Calculated properties

According to r²SCAN+rVV10, triclinic C$_{12}$H$_{10}$Eu$_2$O$_{16}$ [#2] has an effective electron mass at 15° to the b* axis of 18 m0.
At the r2SCAN level, cubic PtCo$_4$Zr [#216] shows a zirconium 4d occupation number per atom of 3.3, a zirconium 4d band centre (filled states only, Fermi level at zero) of -2.92 eV, a cobalt 3d occupation number per atom of 7.7, a cobalt 3d band centre (filled states only, Fermi level at zero) of -2.96 eV, a platinum 5d occupation number per atom of 9.0 and a platinum 5d band centre (filled states only, Fermi level at zero) of -3.79 eV.